With r2SCAN with hybrid band edges, we obtain for an amorphous ZrO<sub>2</sub>/single-layer MoTe<sub>2</sub> gate stack (remark: a learned potential made the glass; this method failed its lab check) a conduction band lineup (ZrO<sub>2</sub> measured from MoTe<sub>2</sub>) of 1.382 eV and a valence band lineup (MoTe<sub>2</sub> measured from ZrO<sub>2</sub>) of 2.693 eV.